Simulation summary

* CoRh2Cr(1 0 0) (space group I4/mmm), 5.6 Å film: r2SCAN meta-GGA net magnetization 1.38 μB per atom
* TiTa2O6(0 0 1) (space group P42/mnm), 13.3 Å film: r2SCAN+rVV10 net magnetization 0.07 μB per atom
* hexagonal Gd2O2S (space group P-3m1): DFT (PBEsol) net magnetization 2.80 μB per atom
* AlGdF6 (space group Fm-3m): DFT (PBEsol) net magnetization 0.88 μB per atom
* CrSbSe(0 0 1) (space group P213), 12.6 Å film: r2SCAN meta-GGA net magnetization 1.00 μB per atom
* Co5Nb (space group Cmmm): HSE06 hybrid DFT net magnetization 1.17 μB per atom
* Cr5MgTeSe7 (space group R3m): OFR2 net magnetization 1.14 μB per atom
* CoRuMgGe(1 1 0) (space group F-43m), 6.3 Å film: r2SCAN+rVV10 (remark: doubtful: the cells may be in different spin or electronic states, so their differences needn't come from the stated change) net magnetization 0.32 μB per atom